Simulation summary

compound, symmetry, system, functional, result
Al5 Ca1 Rh1, P4/mmm, "Pb incorporated on the Al sublattice (12-fold site), sublattice concentration 1/20", HSEsol, density of states within about 0.4 eV of the Fermi level 0.266 states/eV per atom
Hf1 Nb2 Pd15 Si3, Cmmm, -, PBEsol, density of states within about 0.4 eV of the Fermi level 0.618 states/eV per atom; shear modulus (Hill average) 66.86 GPa; Young's modulus (Hill average) 180.7 GPa; highest zone-centre vibration of the computed cell 358.0 cm⁻¹; energy of mixing from NbPd5Si and HfPd5Si in the P4/mmm structure 1.379 meV/atom; Poisson's ratio (Hill average) 0.351